| formula | case | method | remark | Zn 2p core-level binding energy shift relative to the Zn average in the defect-free film [eV] |
|---|---|---|---|---|
| InGaZnO4 in the amorphous state | Zn atom (neighbours O at 1.94, 1.95, 1.95 and 2.26 Å; nearest metal Zn at 3.15 Å; 2.22 Å from the defect) at an O vacancy (charge +2; the missing O was bonded to 2 Ga and 1 Zn; nearest metals Ga at 2.1 Å, Zn at 2.2 Å, Ga at 2.6 Å, Zn at 3.0 Å and In at 3.2 Å) | HSE06 ΔSCF on r²SCAN geometries | not checked against measurements; a learned potential made the glass; without the cell's charged background, about 0.2 eV higher per unit of positive charge | 0.03 |